DFT results

compound, space group, case, functional, remark, result
wurtzite GaN, P63mc, "P on N's site next to a vacancy of N, charge -1, atom: Ga with 2 N at 1.99 Å, 1 P at 2.29 Å and 1 Ga at 2.49 Å, 1.7 Å from the defect", DFT-r2SCAN, -, ground-state Bader charge of Ga 0.91 e; defect-induced change in the Bader charge on gallium -0.70 e
amorphous InGaZnO4 with 6.9 OH groups/nm², -, "surface Ga atom (bonded to 5 O; 4.4 Å below the adsorbate-free surface's top heavy atom) beside intact adsorbed TiCl4, areal coverage of 0.86 per square nanometer", r2SCAN on r2SCAN+rVV10 geometries, "one small patch, and a learned potential made the glass; the surface is metastable, as it has a lower form; a bond of the surface opens", "ground-state Bader charge of Ga 1.92 e; Ga Bader charge (core-hole state, incl. hole charge) 2.30 e"
monoclinic gallium oxide, -, "gallium–nitrogen defect pair (Ga_i–N_O), charge 0, on the O site with 3 Ga at 1.84 to 1.94 Å, atom: Ga with 3 O at 1.88 to 2.15 Å, 1 N at 1.93 Å and 1 Ga at 2.23 Å, part of the defect", DFT-r2SCAN, -, ground-state Bader charge of Ga 1.25 e
gallium arsenide (GaAs), -, "nitrogen dopant on an arsenic site (N_As), charge 0, atom: Ga with 1 N at 2.07 Å and 3 As at 2.50 to 2.51 Å, 2.1 Å from the defect", DFT-r2SCAN, -, ground-state Bader charge of Ga 0.87 e; defect-induced change in the Bader charge on gallium 0.20 e
CuAu-type As2GaIn, -, "oxygen dopant on an arsenic site (O_As), In and Ga in alternate (001) planes (the real alloy is mostly random), charge +1, atom: Ga with 1 O at 1.94 Å and 3 As at 2.47 to 2.53 Å, 1.9 Å from the defect", DFT-r2SCAN, -, ground-state Bader charge of Ga 0.95 e; defect-induced change in the Bader charge on gallium 0.27 e